DFT results

r²SCAN+D3(BJ)-ATM predicts that the neutral Th vacancy in ThTa2O7 (space group #2) (40-atom supercell) has a total spin magnetic moment of the cell of 2 μ_B and a largest atomic spin magnetic moment of 0.624 μ_B.

r²SCAN gives the neutral Sb vacancy in ordered AlP0.375As0.5Sb0.125 (space group #6) (64-atom supercell) a total spin magnetic moment of the cell of 1 μ_B and a largest atomic spin magnetic moment of 0.100 μ_B.

DFT-LDA gives Cd substituting for Cu in Ag2CuVTe4 (space group P-42m) (1 in 4) a total spin magnetic moment of the cell of 1 μ_B and a largest atomic spin magnetic moment of 0.876 μ_B.

r²SCAN gives a Rh substitutional on Ge in pyrite-type GeN2 (space group #205) (1 out of 16) (remark: doubtful: the moment doesn't fit the electron count, so bands are partly filled on this k-mesh) a total spin magnetic moment of the cell of 0.893 μ_B and a largest atomic spin magnetic moment of 0.231 μ_B.

AM05 gives a Bi substitutional on Se in Al2Se2Te (space group #109) (1 out of 16) a total spin magnetic moment of the cell of 0.999 μ_B and a largest atomic spin magnetic moment of 0.258 μ_B.

r²SCAN+rVV10 predicts that a neutral interstitial H atom in BaMnPtO6 (space group #149) (27-atom supercell) has a total spin magnetic moment of the cell of 4 μ_B and a largest atomic spin magnetic moment of 2.422 μ_B.

MGGAC gives a Fe substitutional on Al (6-fold site) in sillimanite (Al2SiO5) (1 out of 8) a total spin magnetic moment of the cell of 5.002 μ_B and a largest atomic spin magnetic moment of 4.256 μ_B.

DFT-LDA gives a Hg substitutional on Al in ordered Ga1.5Al0.5NP (space group #38) (1 out of 4) (remark: doubtful) a total spin magnetic moment of the cell of 0.002 μ_B and a largest atomic spin magnetic moment of 0.000 μ_B.

HSEsol gives a neutral Nb interstitial in NbSeBr3 (space group P2/c) (40-atom cell) a total spin magnetic moment of the cell of 1 μ_B and a largest atomic spin magnetic moment of 1.075 μ_B.

ωB97X predicts that a Ti substitutional on Mg in NiAs-type MgTe (space group #194) (1 out of 36) has a total spin magnetic moment of the cell of 2 μ_B and a largest atomic spin magnetic moment of 1.595 μ_B.

GGA-PBEsol gives Ti substituting for Al in Sr3Al2P4 (space group C2/c) (12.5% Ti) a total spin magnetic moment of the cell of 1 μ_B and a largest atomic spin magnetic moment of 0.452 μ_B.

r²SCAN+D3(BJ)-ATM gives Sc substituting for Ca in CaCl2 (space group Pbcn) (1 in 8) a total spin magnetic moment of the cell of 1 μ_B and a largest atomic spin magnetic moment of 0.735 μ_B.

WC gives As substituting for Te in Mg2CdHgTe4 (space group I-4) (1 in 16) (remark: doubtful) a total spin magnetic moment of the cell of 0.235 μ_B and a largest atomic spin magnetic moment of 0.071 μ_B.

GGA-PBEsol predicts that a vanadium substitutional on Ta in NiTa2O6 (space group #136) (1 out of 8) has a total spin magnetic moment of the cell of 8 μ_B and a largest atomic spin magnetic moment of 1.554 μ_B.

GGA-PBEsol gives an Al substitutional on Pt in β-PtO2 (1 out of 8) (remark: doubtful) a total spin magnetic moment of the cell of 0.108 μ_B and a largest atomic spin magnetic moment of 0.008 μ_B.

GGA-PBEsol gives a Ba substitutional on Ta in M-YTaO4 (space group #15) (1 out of 4) a total spin magnetic moment of the cell of 3 μ_B and a largest atomic spin magnetic moment of 0.499 μ_B.